First-principles data

r2SCAN+SOC run on V2Ru in P-3m1, neutral V vacancy (next to 5 Ru and 9 V), 36-atom cell, V-rich (remark: doubtful: it includes the strain energy of another functional's geometry) finished: formation energy = 3.18 eV